Computed values

1. FeGa (Pm-3m, No. 221): r2SCAN mean density of states in a window of roughly ±0.2 eV centred on E_F 0.993 states/eV per atom, average Fermi velocity 3.636 10⁵ m/s, spin polarisation in the vicinity of the Fermi level -72.78 %, largest atomic spin magnetic moment 2.421 Bohr magnetons
2. α-ZrSi (Pnma, No. 62), (100) surface, 13.9 Å slab: LDA mean density of states in a window of roughly ±0.2 eV centred on E_F 0.523 states/eV per atom